Q: What does HSE give for Sc2In3N5 (R3m)?
A: The a is 3.499 angstrom, the lattice parameter c is 42.46 angstrom, the crystallographic density Dx is 5.582 g/cm³, the average nearest-neighbor distance ⟨dNN⟩ is 2.118 angstrom and the separation of the closest pair of atoms is 2.084 angstrom.

Task: estimate the r²SCAN result for Te substituting for Cu (site 1 of 2) in kesterite Cu2ZnSnSe4 (I-4) (1 in 8).
Answer: a 5.739 angstrom, lattice parameter c 11.57 angstrom, mean dopant–neighbour distance over the 4 closest atoms 2.852 angstrom and ΔV/V (per-atom volumes) 3.075 %

Task: estimate the r²SCAN result for MnCoO4 (Imma).
Answer: a 5.576 angstrom, b-axis lattice constant 5.714 angstrom, lattice parameter c 7.872 angstrom, crystallographic density Dx 4.711 g/cm³, average nearest-neighbor distance ⟨dNN⟩ 1.869 angstrom and separation of the closest pair of atoms 1.862 angstrom

Task: estimate the r²SCAN result for Hf2Si (I4/mcm).
Answer: a 6.558 angstrom and lattice parameter c 5.171 angstrom
Experiment gives Hf2Si (I4/mcm) a = 6.48, c = 5.21 Å (tetragonal).

Task: estimate the r²SCAN result for a substitutional Cd impurity at the Na site (Cd_Na) in NaAgF2 (P63/mmc) (1 in every 8 substituted).
Answer: a 3.249 angstrom, lattice parameter c 11.78 angstrom and ΔV/V (per-atom volumes) 2.519 %

Task: estimate the r²SCAN result for LiRaAgAs2 (I-4m2).
Answer: a 4.682 angstrom and lattice parameter c 10.82 angstrom

Task: estimate the r²SCAN result for PdSi2P3 (Imm2).
Answer: a 3.548 angstrom, b-axis lattice constant 11.32 angstrom and lattice parameter c 5.485 angstrom

Task: estimate the GGA-PBEsol result for NpAsS (P4/nmm).
Answer: a 3.803 angstrom and lattice parameter c 7.930 angstrom
Experiment gives it a = 3.883, c = 8.344 Å (ZrSiS type).